the reaction Ru(dmbd)(CO)3* → Ru(CH3C(CH)C(CH2)CH3)(CO)3* + H* on Ru(10-15) (dmbd: 2,3-dimethylbutadiene) was studied in harmonic transition-state theory on r²SCAN+rVV10//rev-vdW-DF2 (remark: the same calculation in rev-vdW-DF2 missed its lab check on barriers; it probably has a faster way to split), where its log10 of the forward rate constant in s⁻¹ (200 °C) equals 1.4, its log10 of the forward rate constant in s⁻¹ (300 °C) equals 3.5, its log10 of the forward rate constant in s⁻¹ (400 °C) equals 5.1, its log10 of the backward rate constant in s⁻¹ (300 °C, per site at unit coverages) equals -13.9 and its log10 of the reaction probability per collision from the gas (300 °C) equals 0.0.
Within harmonic transition-state theory on rev-vdW-DF2, *MoO(C2H5)Cl3 → *MoO(C2H4)Cl3 + *H over Mo(110) (remark: this method missed its lab check on barriers; only an estimate, as no saddle converged) is found to have a log10 of the forward rate constant in s⁻¹ (200 °C) of 13.0, a log10 of the forward rate constant in s⁻¹ (300 °C) of 13.1, a log10 of the forward rate constant in s⁻¹ (400 °C) of 13.1 and a log10 of the backward rate constant in s⁻¹ (300 °C, per site at unit coverages) of 4.8.